## MoP in P-6m2
PBEsol results
unit-cell edge length a: 3.207 angstrom
lattice parameter c: 3.173 angstrom
ρ: 7.459 g/cm^3
mean nearest-neighbour distance: 2.438 angstrom
shortest Mo–neighbor distance in the first coordination shell: 2.438 angstrom
longest Mo bond length in the first coordination shell: 2.438 angstrom
lab value: a = 3.23, c = 3.207 Å (WC type, hexagonal), density = 7.34 g/cm³ (hexagonal, 298 K)

## MgO in Fm-3m, -1.6% uniaxial strain along [001]
rev-vdW-DF2 results
effective mass of electrons: 0.35 m₀

## HgMgS2 in R3m
PBEsol results
effective mass of electrons: 0.10 m₀

## B1 ZrN, at 10 GPa
PET-OMAD-S (machine-learned potential) results
polycrystalline shear modulus in the Voigt-Reuss-Hill approximation: 147.8 GPa
Young's modulus E in the Hill approximation: 377.6 GPa
C11: 627.7 GPa
C12: 110.6 GPa
C44: 99.78 GPa
VRH Poisson's ratio: 0.278
lab value: ZrN (Fm-3m) at ambient pressure: Poisson's ratio = 0.25; ZrN (fcc, Fm-3m) at ambient pressure: Young's modulus = 510 GPa; ZrN (rock salt, Fm-3m) at ambient pressure: shear modulus = 153 GPa (average shear modulus), C11 = 471 GPa, C12 = 88 GPa, C44 = 138 GPa